DFT results

At the r²SCAN+rVV10 level, hydroxylated bixbyite In2O3(111), with 3.4 bridging OH per nm², after replacing 0.6 OH per nm² by F (1.78 nm² cell) (remark: from a provisional projection) shows a mean ICOHP per F-In bond, added F with 2 In neighbors of -2.84 eV and an ICOBI bond index of the F–In bonds, averaged over added F with In coordination number 2 of 0.30.
At the r²SCAN+rVV10 level, a rearranged configuration of the OH-covered amorphous InGaZnO4 surface after exchange of 5.2 OH groups per nm² for F (1.16 nm² cell) (remark: from a provisional projection; one patch of a glass that a learned potential made) shows a mean F-In ICOHP (added F bonded to 1 Ga and 1 In) of -3.19 eV, a mean F-In bond order ICOBI (added F bonded to 1 Ga and 1 In) of 0.32, a mean F-Ga ICOHP (added F bonded to 1 Ga and 1 In) of -4.87 eV and a mean F-Ga bond order ICOBI (added F bonded to 1 Ga and 1 In) of 0.44.